DFT results

* YKFr2Cl6 (Fm-3m): PET-MAD-S 1.6 (machine-learned potential) volume 35.5 Å³ per atom